Calculated properties

Crystal & System & Functional & Remark & Most stable charge state [e] \\
\hline
interstitially incorporated Cd in amorphous Al2O3 & midgap Fermi level & r2SCAN+rVV10 on r2SCAN geometries & not checked against measurements; a learned potential made the glass & 2 \\